Simulation summary

baddeleyite-type HfO2, carbon-on-oxygen substitution, charge +1, spin 1/2, on the O site with 3 Hf at a mean 2.08 Å, about C1 symmetry, nucleus: O with 4 Hf at 2.12 to 2.24 Å, 2.68 Å from the atom with the most spin by PBEsol on HSE06 geometries => ¹⁷O A_iso -4.51 MHz, axial component of the ¹⁷O hyperfine tensor, (A∥ − A_iso)/2 -2.11 MHz, eQV_zz/h at the ¹⁷O nucleus -0.78 MHz, Voronoi spin population of the atom 0.015 electrons
α-quartz SiO2 (space group P3221, #154), interstitial oxygen adjacent to interstitial oxygen, charge 0, spin 1, about C1 symmetry, nucleus: O with 1 O at 1.20 Å, part of the defect and with the most spin by DD-PBE0 on HSE06 geometries => ¹⁷O A_iso -50.8 MHz, axial component of the ¹⁷O hyperfine tensor, (A∥ − A_iso)/2 48.7 MHz, eQV_zz/h at the ¹⁷O nucleus -8.31 MHz, Voronoi spin population of the atom 1.011 electrons
corundum (Al2O3), iron interstitial, charge -1, spin 1/2, about C1 symmetry, nucleus: O with 4 Al at 1.87 to 1.98 Å, 2.53 Å from the atom with the most spin by HSE06 (remark: this charge is never the stable one) => ¹⁷O A_iso -21.2 MHz, axial component of the ¹⁷O hyperfine tensor, (A∥ − A_iso)/2 -2.84 MHz, eQV_zz/h at the ¹⁷O nucleus 2.50 MHz, η_Q 0.57, Voronoi spin population of the atom 0.020 electrons, l = 0 projected spin population in the atom's PAW sphere 0.002 electrons
monoclinic ZrO2, nitrogen-on-oxygen substitution, charge +2, spin 1/2, on the O site with 3 Zr at a mean 2.09 Å, about C1 symmetry, nucleus: O with 1 N at 1.38 Å and 3 Zr at 2.29 to 2.30 Å, 1.38 Å from the atom with the most spin by HSE06 => ¹⁷O A_iso -13.3 MHz, axial component of the ¹⁷O hyperfine tensor, (A∥ − A_iso)/2 -23.2 MHz, eQV_zz/h at the ¹⁷O nucleus -11.4 MHz, η_Q 0.48, Voronoi spin population of the atom 0.126 electrons, l = 0 projected spin population in the atom's PAW sphere 0.002 electrons